Within PBEsol, rhombohedral CoSc2O (R-3m, No. 166) is found to have a lowest ω_opt(Γ) (< 0 if imaginary) of 143.8 1/cm. Within PBEsol, tetragonal Ti4TaC5 (I4/m, No. 87) is found to have a lowest ω_opt(Γ) (< 0 if imaginary) of 212.4 1/cm. Within SevenNet-0 (machine-learned potential), trigonal Ru3Ag2Ni7 (P3m1, No. 156) is found to have a lowest ω_opt(Γ) (< 0 if imaginary) of 24.57 1/cm. Within optB88-vdW, cubic LiVOsSn (F-43m, No. 216) is found to have a lowest ω_opt(Γ) (< 0 if imaginary) of 166.5 1/cm. Within PBEsol, tetragonal V3Cr2Al (P4/mmm, No. 123) is found to have a lowest ω_opt(Γ) (< 0 if imaginary) of 92.98 1/cm. Within CHGNet 0.3.0 (machine-learned potential), rutile MgF2 (P42/mnm, No. 136) (under biaxial strain of -3% in the (001) plane) is found to have a lowest ω_opt(Γ) (< 0 if imaginary) of 56.35 1/cm. monoclinic Fe2Pt2PdMn2Ni (C2/m, No. 12) was studied in PET-OMat-S (machine-learned potential), where its lowest ω_opt(Γ) (< 0 if imaginary) equals 77.04 1/cm. monoclinic LaCrO4 (C2/c, No. 15) was studied in MACE-MPA-0 (machine-learned potential), where its lowest ω_opt(Γ) (< 0 if imaginary) equals 84.22 1/cm. triclinic Pb4H6Cl10Si4 (P-1, No. 2) (at 1.5 GPa) was studied in r2SCAN+D3(BJ), where its lowest ω_opt(Γ) (< 0 if imaginary) equals 25.86 1/cm. Within PET-OMat-S (machine-learned potential), trigonal Ni6PtGe4 (P3m1, No. 156) is found to have a lowest ω_opt(Γ) (< 0 if imaginary) of 38.57 1/cm. Within PBEsol, spinel Mg2GeO4 (same cell size and shape as Mg2SiO4) is found to have a lowest ω_opt(Γ) (< 0 if imaginary) of 214.5 1/cm, an average electronic part of the relative permittivity of 3.298, a polarization-averaged long-wavelength refractive index of 1.816 and a double refraction (n_e − n_o) of 0.000. In experiments on unstrained Mg2GeO4 (spinel, Fd-3m), the refractive index is 1.768 (at 589 nm). Within rVV10, triclinic C12H12N2Po2 (P-1, No. 2) is found to have a lowest ω_opt(Γ) (< 0 if imaginary) of 43.40 1/cm. Within HSE06, monoclinic Zr2FeSi2 (C2/m, No. 12) is found to have a lowest ω_opt(Γ) (< 0 if imaginary) of 126.8 1/cm. Within rVV10, C6H8As2 (P21/c) is found to have a lowest ω_opt(Γ) (< 0 if imaginary) of 33.08 1/cm. Within MACE-MPA-0 (machine-learned potential), NiPd5 (C2/m) is found to have a lowest ω_opt(Γ) (< 0 if imaginary) of 82.96 1/cm. rhombohedral BaBi2O4 (R-3m, No. 166) was studied in rev-vdW-DF2, where its lowest ω_opt(Γ) (< 0 if imaginary) equals 39.24 1/cm. Within EAM (force field), rhombohedral Co2Pt2Cu3 (R3m, No. 160) is found to have a lowest ω_opt(Γ) (< 0 if imaginary) of 35.88 1/cm. AuAg4 (I4/m) was studied in SevenNet-l3i5 (machine-learned potential), where its lowest ω_opt(Γ) (< 0 if imaginary) equals 79.70 1/cm. Sc3InO (Pm-3m) was studied in PBEsol, where its lowest ω_opt(Γ) (< 0 if imaginary) equals 152.4 1/cm. Within PET-OMat-S (machine-learned potential), tetragonal PuOF (P4/nmm, No. 129) is found to have a lowest ω_opt(Γ) (< 0 if imaginary) of 93.00 1/cm. MgCs2SiTeSe3 (Cm) was studied in PET-OMat-S (machine-learned potential), where its lowest ω_opt(Γ) (< 0 if imaginary) equals 22.38 1/cm. triclinic C7H6N4Se3 (P-1, No. 2) was studied in PET-MAD-S 1.6+D3(BJ) (machine-learned potential), where its lowest ω_opt(Γ) (< 0 if imaginary) equals 29.61 1/cm. monoclinic SrY2Se4 (P2/m, No. 10) was studied in PBEsol, where its lowest ω_opt(Γ) (< 0 if imaginary) equals 60.70 1/cm. tetragonal NpRu2Ge2 (I4/mmm, No. 139) was studied in SevenNet-l3i5 (machine-learned potential), where its lowest ω_opt(Γ) (< 0 if imaginary) equals -53.21 1/cm. Within PBEsol, orthorhombic GaAl4As4Sb (Imm2, No. 44) is found to have a lowest ω_opt(Γ) (< 0 if imaginary) of 50.99 1/cm. Within PET-MAD-S 1.6 (machine-learned potential), orthorhombic Lu4CSeS (Imma, No. 74) is found to have a lowest ω_opt(Γ) (< 0 if imaginary) of 72.92 1/cm. Within PBEsol, orthorhombic ScCo2Ga (Cmcm, No. 63) is found to have a lowest ω_opt(Γ) (< 0 if imaginary) of 41.60 1/cm. Within SevenNet-0 (machine-learned potential), Mn4CrSi3 (I4/mcm) is found to have a lowest ω_opt(Γ) (< 0 if imaginary) of 75.28 1/cm. Within PET-OMat-S (machine-learned potential), tetragonal BaTeSe2 (P4mm, No. 99) is found to have a lowest ω_opt(Γ) (< 0 if imaginary) of 24.43 1/cm. tetragonal BaSrAu2S2F2 (P4mm, No. 99) was studied in SevenNet-0 (machine-learned potential), where its lowest ω_opt(Γ) (< 0 if imaginary) equals -133.5 1/cm. Within MACE-MPA-0 (machine-learned potential), rhombohedral In4AlP2As3 (R3m, No. 160) is found to have a lowest ω_opt(Γ) (< 0 if imaginary) of 33.68 1/cm. Within rVV10, hexagonal SiHBr3 (P63, No. 173) (at 8 GPa) is found to have a lowest ω_opt(Γ) (< 0 if imaginary) of 73.14 1/cm.